When the protonolysis reaction HfFI3(g) + HI(g) → HfI4(g) + HF(g) is calculated with CCSD(T)//ωB97X-D3(BJ) (remark: the same calculation in ωB97M-V missed its lab check on activation energies; its basis overbinds saddles with such heavy atoms, so the barrier is probably too low), the singlet TS enthalpy relative to isolated reactants (T = 298 K) is 40.7 kJ/mol.
We ran r²SCAN on an In atom (bonded to 5 O; 3.80 Å from the defect) at an O vacancy holding two H (charge 0; as two H on metals; the missing O was bonded to 4 In; nearest metals In at 2.2 Å, In at 2.2 Å, In at 2.2 Å, In at 2.4 Å and In at 3.7 Å) in amorphous indium-gallium oxide (3:1 In:Ga) (remark: not checked against measurements; a learned potential made the glass; with the core hole its sign may differ) and found that its initial-state ΔBE(In 1s) vs. the In mean in the defect-free film is -0.30 eV and its In 1s binding energy shift in the initial-state approximation, relative to the same atom without the defect is 0.04 eV.
When a Br interstitial defect (Br_i) in Al1 Ti1 (P4/mmm) (most stable site, Br next to 2 Al and 4 Ti, host Al displaced off the lattice sites, Br taken from Br2 gas) is calculated with PBEsol on rescaled r2SCAN geometries (remark: not checked against measurements; run without spin, though r2SCAN would give the crystal moments), the heat of solution without zero-point correction is 3.22 eV and the energy of dissolution (r2SCAN ZPVE included) is 3.26 eV.
We ran LAK on r2SCAN geometries on Zn2SnO4 (P4122) with substitutional Hf_Zn on 3.12% of Zn sites, 7.7×10²⁰ /cm³ (periodic array of neutral dopants, site beside 6 O, at the undoped r2SCAN lattice, no spin-orbit coupling) (remark: not checked against measurements) and found that its calculated forbidden energy gap of the dopant-free host is 2.267 eV.
We ran HSE06 on r2SCAN geometries on an H atom (of a hydroxyl; nearest O at 0.987 and 1.90 Å; its O has Zn at 2.07 Å (which has 4 O), Zn at 2.07 Å (4 O), Zn at 2.07 Å (4 O)) at interstitial H (charge +1; as a hydroxyl; nearest metals Zn at 2.3 Å, Zn at 2.3 Å, Zn at 2.6 Å, Zn at 2.9 Å and In at 3.0 Å) in amorphous indium-zinc oxide (1:1 In:Zn) (remark: such values missed their lab check, which had only other elements; a learned potential made the glass) and found that its ²H quadrupolar coupling constant (C_Q) is 0.232 MHz and its ηQ is 0.08.
We ran PBEsol (partly with r2SCAN force constants) + T-matrix and Boltzmann transport on Ir on Al's site in wurtzite AlN (P63mc) (charge -1, 3 unpaired electrons, no free-carrier scattering, averaged over directions) (remark: the same calculation in r2SCAN missed its lab check on dopants that give free carriers; the defect's scattering is probably a little low; leaves out scattering by the defect's spin or reorientation) and found that its threshold defect concentration (10% decrease in lattice thermal conductivity κ_lat, 300 K) is 2e+18 cm⁻³ and its threshold defect concentration (50% decrease in lattice thermal conductivity κ_lat, 300 K) is 4e+19 cm⁻³.
We ran B2GP-PLYP-D3(BJ)//ωB97X-D3(BJ) on gaseous SeMe(OtBu) (name: (tert-butoxo)(methyl)selenium) (remark: not checked against measurements) and found that its vertical ionisation energy (VIE) is 8.16 eV, its ionization energy (adiabatic) is 7.62 eV, its adiabatic electron affinity EA_ad is 0.37 eV and its VDE of the anion is 2.25 eV.
We ran rev-vdW-DF2 on Al(N(CH3)2)(EtCp) adsorbed on Al-terminated Ni2Al3(10-11) (remark: this method missed its lab check) and found that its formation energy relative to Al(s), CH4(g), NH3(g) and H2(g) is 6.35 eV.